First-principles data

- AlInNi2Pt2Ti2 (space group P-4m2), at 3 GPa: vdW-DF3-opt2 V/N 14 Å^3/atom